First-principles data

With harmonic transition-state theory on optB88-vdW//rev-vdW-DF2, we obtain for the elementary step Si2H6* → SiH3SiH2* + H* on O-covered Mo(110) with 10.7 preadsorbed O atoms per nm² (1.12 nm² cell) (remark: the same calculation in rev-vdW-DF2 missed its lab check on clean surfaces' barriers; the layer rearranges into a lower form than its reference; the layer rearranges into a higher form than its reference, and a lower one may exist; an adsorbed state may be short-lived; the layer has a lower arrangement that the search missed; the barrier may be too low, as DFT didn't follow the whole path) a log10 of the backward rate constant in s⁻¹ (300 °C, per site at unit coverages) of 2.7.

With harmonic transition-state theory on optB88-vdW//rev-vdW-DF2, we obtain for HCN(a) → CN(a) + H(a) on the Si-terminated (112) face of the tetragonal polymorph of WSi2 (remark: the same calculation in rev-vdW-DF2 missed its lab check on barriers) a log10 of the backward rate constant in s⁻¹ (300 °C, per site at unit coverages) of 0.1 and a log10 of the reaction probability per collision from the gas (300 °C) of -1.3.

Calculations on cleavage of hydrogen from surface-bound CHOH, with HCO and H both staying adsorbed, on Al3Ta(110) terminated by aluminum with harmonic transition-state theory on optB88-vdW//rev-vdW-DF2 (remark: the same calculation in rev-vdW-DF2 missed its lab check on barriers; a lower minimum than the products' lies just after the saddle) yield a log10 of the backward rate constant in s⁻¹ (300 °C, per site at unit coverages) of 3.0.

With harmonic transition-state theory on rev-vdW-DF2, we obtain for SiH4(ads) → SiH3(ads) + H(ads) on TiSi2(111) (C54 phase, Si termination, Ti precoverage 17.6 nm⁻²) (1.36 nm² cell) (remark: this method missed its lab check on clean surfaces' barriers; the program warned about an electronic state; an adsorbed state may be short-lived; the saddle is mainly another motion than the bond's breaking) a log10 of the backward rate constant in s⁻¹ (300 °C, per site at unit coverages) of -8.8.

Calculations on Si3H8(ads) → SiH3SiH2(ads) + SiH3(ads) on hexagonal MoSi2(10-11) (Si termination) with harmonic transition-state theory on rev-vdW-DF2 (remark: this method missed its lab check on barriers; a bond is so stretched that an adsorbate may be little more than its pieces; a lower path, on which other bonds change too, may exist; further bonds break past the saddle) yield a log10 of the backward rate constant in s⁻¹ (300 °C, per site at unit coverages) of -7.7.

With harmonic transition-state theory on rev-vdW-DF2, we obtain for the reaction Al(CH3)3Br* → Al(CH3)3* + Br* on W(110) (remark: this method missed its lab check on barriers; no saddle, as the path falls straight to the products; further bonds break past the saddle) a log10 of the backward rate constant in s⁻¹ (300 °C, per site at unit coverages) of 12.4.

With harmonic transition-state theory on rev-vdW-DF2, we obtain for the reaction Rh(C2H4)2(acac)* → Rh(CH3C(O)CHC(CH2)O)(C2H4)2* + H* on Rh(111) precovered with 23.5 B per nm² (1.57 nm² cell, acac: acetylacetonate) (remark: this method missed its lab check on clean surfaces' barriers; the surface itself rearranges; the layer rearranges into a lower form than its reference; the layer has a lower arrangement that the search missed; the search may have missed a lower arrangement of the layer) a log10 of the backward rate constant in s⁻¹ (300 °C, per site at unit coverages) of -13.2.

Calculations on HI* dissociation to H* and I* on the Si-terminated TaSi2(10-12) surface with harmonic transition-state theory on rev-vdW-DF2 (remark: this method missed its lab check on barriers; the surface itself rearranges) yield a log10 of the backward rate constant in s⁻¹ (300 °C, per site at unit coverages) of -1.4.

Calculations on the surface reaction AlF(ads) + H(ads) → Al(ads) + HF(ads) on Al-terminated RuAl(100) with harmonic transition-state theory on RPBE//rev-vdW-DF2 (remark: a lower path, on which other bonds change too, may exist) yield a log10 of the backward rate constant in s⁻¹ (300 °C, per site at unit coverages) of 9.2.

Calculations on the reaction Al(N(CH3)2)Cl* → AlCl* + N(CH3)2* on Al-terminated θ-CuAl2(001) with harmonic transition-state theory on r²SCAN+rVV10//rev-vdW-DF2 (remark: the same calculation in rev-vdW-DF2 missed its lab check on barriers; the surface itself rearranges; a lower minimum than the products' lies just after the saddle) yield a log10 of the backward rate constant in s⁻¹ (300 °C, per site at unit coverages) of 8.2.

Calculations on the step Ti(CH3)F3* + H* → TiF3* + CH4* on Al3Ti(110) with Al termination with harmonic transition-state theory on r²SCAN+rVV10//rev-vdW-DF2 (remark: the same calculation in rev-vdW-DF2 missed its lab check on barriers; may include the slab's own magnetism) yield a log10 of the backward rate constant in s⁻¹ (300 °C, per site at unit coverages) of 3.8.

With harmonic transition-state theory on rev-vdW-DF2, we obtain for the reaction cyclo[C(CH2CH3)(SiCl)CHCHCHCH]* → (EtCp)* + SiCl* on Ni/Si-terminated NiSi(111) (remark: this method missed its lab check on barriers) a log10 of the backward rate constant in s⁻¹ (300 °C, per site at unit coverages) of -0.1.

Calculations on cleavage of hydrogen from surface-bound COOH, with CO2 and H both staying adsorbed, on NbSi2(10-12) terminated by silicon with harmonic transition-state theory on RPBE//rev-vdW-DF2 (remark: the surface itself rearranges) yield a log10 of the backward rate constant in s⁻¹ (300 °C, per site at unit coverages) of 4.6.

Calculations on the reaction MoI2* → MoI* + I* on Mo/N-terminated β-Mo2N(001) with harmonic transition-state theory on RPBE//rev-vdW-DF2 yield a log10 of the backward rate constant in s⁻¹ (300 °C, per site at unit coverages) of 10.8.

With harmonic transition-state theory on RPBE//rev-vdW-DF2, we obtain for the reaction SiClN(C(CH3)(NCH3))(CH3)* → SiN(C(CH3)(NCH3))(CH3)* + Cl* on Ru/Si-terminated CsCl-type RuSi(110) (remark: the surface itself rearranges; a lower minimum than the products' lies just after the saddle) a log10 of the backward rate constant in s⁻¹ (300 °C, per site at unit coverages) of 12.4.

With harmonic transition-state theory on optB88-vdW//rev-vdW-DF2, we obtain for the reaction Ru(C2H5)Cp(CO)2* + O* → Ru(cyclo[CCHCHCHCH])(C2H5)(CO)2* + OH* on Ru(0001) (remark: the same calculation in rev-vdW-DF2 missed its lab check on barriers; a ligand is bound by another atom than usual) a log10 of the backward rate constant in s⁻¹ (300 °C, per site at unit coverages) of -4.4.